[RPBE//rev-vdW-DF2] dissociation of adsorbed CH3CC into adsorbed CH2CC and H on Ru(10-15): activation energy (E_a) relative to the adsorbed reactant state = 0.54 eV
[rev-vdW-DF2] the reaction Mo(C6H6)2* → Mo(cyclo[CCHCHCHCHCH])(C6H6)* + H* on Mo(110) precovered with 4.6 NH per nm², 1.75 nm² cell (remark: this method missed its lab check on clean surfaces' barriers): activation energy (E_a) relative to the adsorbed reactant state = 0.89 eV, ΔE_TS relative to the clean surface (gas-phase reference for both) = 0.79 eV
[optB88-vdW//rev-vdW-DF2] the reaction CH2C* → CHC* + H* on N/Ti-terminated TiN(100) (remark: the same calculation in rev-vdW-DF2 missed its lab check): activation energy (E_a) relative to the adsorbed reactant state = 1.43 eV
[r²SCAN+rVV10//rev-vdW-DF2] bond scission of adsorbed SiI2N(CH3)2 that gives N(CH3)2* and SiI2* on Si-terminated MoSi2(112) with the tetragonal crystal structure (remark: the same calculation in rev-vdW-DF2 missed its lab check): activation energy (E_a) relative to the adsorbed reactant state = 0.30 eV
[optB88-vdW//rev-vdW-DF2] reaction cyclo[C(CF3)CHC(CF3)OSiO]* → SiOC(CF3)(CHC(CF3)(O))* on Rh(111) (remark: the same calculation in rev-vdW-DF2 missed its lab check): activation energy (E_a) relative to the adsorbed reactant state = 0.30 eV
[rev-vdW-DF2] dissociation of cyclo[CH2CH2CHCHCH]* into CpH* and H* on the Ni(111) surface (remark: this method missed its lab check): activation energy (E_a) relative to the adsorbed reactant state = 0.33 eV
[r²SCAN+rVV10//rev-vdW-DF2] CH2NC(CH3)NCH2* → CH2NC(CH3)NCH* + H* step on the Ni-terminated δ-Ni2Si(100) slab (axes b < a < c) (remark: the same calculation in rev-vdW-DF2 missed its lab check): activation energy (E_a) relative to the adsorbed reactant state = 0.83 eV
[r²SCAN+rVV10//rev-vdW-DF2] the reaction CH2CHCH* → CHCHCH* + H* on Co(0001) (remark: the same calculation in rev-vdW-DF2 missed its lab check): activation energy (E_a) relative to the adsorbed reactant state = 0.61 eV
[rev-vdW-DF2] dissociation of adsorbed CH2COH into adsorbed CH2CO and H on Ir(111) (remark: this method missed its lab check): activation energy (E_a) relative to the adsorbed reactant state = 0.59 eV
[optB88-vdW//rev-vdW-DF2] the reaction SiHI3* → SiI3* + H* on Si-terminated NbSi2(10-12) (remark: the same calculation in rev-vdW-DF2 missed its lab check; an adsorbate has partly split; the path may rise further; only an estimate, as no saddle converged): activation energy (E_a) relative to the adsorbed reactant state = 0.28 eV
[RPBE//rev-vdW-DF2] the reaction Al(C2H5)* → Al* + C2H5* on Al/Co-terminated CoAl(110): activation energy (E_a) relative to the adsorbed reactant state = 1.71 eV
[r²SCAN+rVV10//rev-vdW-DF2] CH2OH* dissociation to CH2* + OH* on β-Mo2N(001) (Mo/N termination) (remark: the same calculation in rev-vdW-DF2 missed its lab check; the program warned about an electronic state): activation energy (E_a) relative to the adsorbed reactant state = 0.52 eV
[r²SCAN+rVV10//rev-vdW-DF2] reaction Ti(CH2)(CH3)Cp2* → Ti(CH3)Cp2* + CH2* on Si-terminated C54-TiSi2(111) (remark: the same calculation in rev-vdW-DF2 missed its lab check): activation energy (E_a) relative to the adsorbed reactant state = 0.82 eV
[rev-vdW-DF2] reaction SiF2I2(a) → SiF2I(a) + I(a) on PtSi(011), Si termination, b < a < c axis convention (remark: this method missed its lab check; the barrier may be too low, as DFT didn't follow the whole path): activation energy (E_a) relative to the adsorbed reactant state = 0.21 eV, E_TS − E(gas-phase reactant) = -0.28 eV
[RPBE//rev-vdW-DF2] elementary step SiHI* → SiH* + I* on the Si-terminated (011) surface of MnP-type RhSi (axes b < a < c): activation energy (E_a) relative to the adsorbed reactant state = 0.26 eV
[rev-vdW-DF2] surface reaction CH2CH_ads → C2H2_ads + H_ads on CoSi(100), Co/Si termination (remark: this method missed its lab check): activation energy (E_a) relative to the adsorbed reactant state = 1.44 eV